[r2SCAN+rVV10] Q³ α-cristobalite SiO₂(101) surface (4.9 SiOH nm⁻²), band of the torsion of OH bonded to Si (mixed with the bend of OH bonded to Hf; the lower in wavenumber of 2 such; one mode per cell) at the reacting site before the step O-Hf(C5H5)(OH)2* + H2O → O-Hf(OH)3* + CpH (earlier: HfCp(NMe2)3 binds at O-H and loses NMe2 as HNMe2, then H2O replaces the grafted group's NMe2 with OH, releasing HNMe2 (twice)), 1.6 nm² supercell (remark: such values missed their lab check in r2SCAN+rVV10; less sure, as it couples to atoms that were held): harmonic normal-mode frequency = 750 cm-1, harmonic frequency with H replaced by D = 528 cm-1